DFT results

Compound, System, Theory, Remark, Result
wurtzite Al₀.₆₇Sc₀.₃₃N in which Ti replaces 8.33% of the cations and C replaces 8.33% of the anions, "unstressed single-domain crystal, disorder represented by a single Al₂₈Sc₁₆Ti₄C₄N₄₄ quasirandom cell", r²SCAN, the same calculation in r2SCAN+rVV10 missed its lab check, "piezoelectric strain coefficient d33 28.9 pm/V; piezoelectric strain coefficient d31 -10.0 pm/V; piezoelectric strain coefficient d15 -1.6 pm/V; piezoelectric strain coefficient d33,f of a laterally clamped film, along c 14.80 pm/V"
cubic BP, "Ge-for-P substitution, net charge -1 per defect, number density 1 x 10^20/cm^3, scattering by free charge carriers excluded", r2SCAN + T-matrix and Boltzmann transport, this method missed its lab check on dopants that give free carriers, average defect scattering rate of 1.5 THz phonons from mass contrast alone 0.067 ns⁻¹; average defect scattering rate of 2 THz phonons from mass contrast alone 0.23 ns⁻¹; average defect scattering rate of 3 THz phonons from mass contrast alone 1.5 ns⁻¹; average defect scattering rate of 4 THz phonons from mass contrast alone 7.4 ns⁻¹; average defect scattering rate of 6 THz phonons from mass contrast alone 150 ns⁻¹; average defect scattering rate of 8 THz phonons from mass contrast alone 84 ns⁻¹